Calculated properties

formula & symmetry & system & method & ionization potential [eV] \\
\hline
NiNbO4 & P2/c & (001) surface, 7.5 Å film & PBEsol & 6.98 \\